Calculated properties

NiVGe [I4/mmm], lattice fixed to that of TiVGe
functional: SCAN
D(E) averaged from about 0.2 eV below to about 0.2 eV above EF: 0.987 states/eV per atom

TaAu₆Sb [P4/mmm]
functional: HSE12s
D(E) averaged from about 0.2 eV below to about 0.2 eV above EF: 0.578 states/eV per atom
shear modulus (VRH average): 5.10 GPa
E_Hill: 15.10 GPa
stiffness matrix element C11: 133.1 GPa
stiffness matrix element C12: 129.5 GPa
stiffness matrix element C13: 128.5 GPa

Y₄PtGa₃ [Imm2]
functional: HSE06
D(E) averaged from about 0.2 eV below to about 0.2 eV above EF: 0.471 states/eV per atom

IrNi7 [Fm-3m], +1.5% uniaxial strain along [001]
functional: r2SCAN
D(E) averaged from about 0.2 eV below to about 0.2 eV above EF: 1.250 states/eV per atom
spin polarization near the Fermi level: -69.46 %
largest on-site spin moment: 0.885 μ_B

ZrPt₂Cu [I4/mmm]
functional: r2SCAN
D(E) averaged from about 0.2 eV below to about 0.2 eV above EF: 0.381 states/eV per atom
mean Fermi velocity ⟨vF⟩: 5.652 10⁵ m/s

PbSi4C4Sn [Cm]
functional: r2SCAN
D(E) averaged from about 0.2 eV below to about 0.2 eV above EF: 0.144 states/eV per atom

HfSnS₂Se₂ [Cm]
functional: optB88-vdW
D(E) averaged from about 0.2 eV below to about 0.2 eV above EF: 0.226 states/eV per atom
shear modulus (VRH average): 16.53 GPa
E_Hill: 42.09 GPa
VRH Poisson's ratio: 0.273

Co₂RuNi₂Al₅ [P4mm], -1.5% strain applied along the [001] axis
functional: r2SCAN
D(E) averaged from about 0.2 eV below to about 0.2 eV above EF: 0.334 states/eV per atom
spin polarization near the Fermi level: 16.61 %
largest on-site spin moment: 0.654 μ_B